crystal, system, functional, remark, impurity-induced excess boundary resistance (resistance × area) [fΩ m²], ASR (area-specific resistance) [fΩ m²], mean electron reflection probability [%], Landauer G/A [×10¹⁵ S/m²]
S-containing (21-31) twin boundary (TB) in HCP Ru, "interstitial, 3.21 solute atoms per nm²", PBEsol + Landauer transport, the same calculation in r2SCAN missed its lab check on pure metals' clean boundaries; may not be converged, -0.002, 0.765, 53.5, 0.6998